## Sc4SbI5 in C2/m
GGA-PBEsol results
formation energy per atom: -1.05 eV/atom

## CoNiGa8 in I4/mmm
r²SCAN results
formation energy per atom: -0.10 eV/atom

## arsenopyrite iron arsenic sulfide
r²SCAN+rVV10 results
formation energy per atom: -0.41 eV/atom

## Sn4Te3 in R-3m
rev-vdW-DF2 results
formation energy per atom: -0.16 eV/atom

## GaPON2 in Cc
r²SCAN results
formation energy per atom: -1.12 eV/atom

## PbSe3 in P-421m
r²SCAN+rVV10 results
formation energy per atom: -0.24 eV/atom

## NbTaNa2O4 in Pmma
r²SCAN results
formation energy per atom: -2.48 eV/atom

## Sn3PbSe4 in Pm
r²SCAN+rVV10 results
formation energy per atom: -0.52 eV/atom